We ran MACE-MPA-0 (machine-learned potential) on tetragonal ordered Ta₀.₂₅Nb₀.₇₅Ni (I4mm) and found that its cell volume per atom is 14.5 A^3/atom. We ran r²SCAN on orthorhombic TiNb₅Ni₆ (Immm) and found that its cell volume per atom is 14.0 A^3/atom. We ran rigid-ion Morse (force field) on Mg4SiGeO8 (Pmc21) and found that its cell volume per atom is 10.9 A^3/atom. When rhombohedral YBiO₃ (R-3) is calculated with HSE06, the cell volume per atom is 15.5 A^3/atom. When Sr2CaGa2Ge2 (Immm) is calculated with GGA-PBEsol, the cell volume per atom is 25.7 A^3/atom. When monoclinic AuCuAlInTe₄ (C2) is calculated with r²SCAN, the cell volume per atom is 30.2 A^3/atom. We ran GGA-PBEsol on monoclinic ordered SrPb₂Te₀.₅Se₂.₅ (C2) and found that its cell volume per atom is 29.8 A^3/atom. We ran PET-MAD-S 1.6 (machine-learned potential) on MgPt5Ag2 (I4/mmm) and found that its cell volume per atom is 15.8 A^3/atom.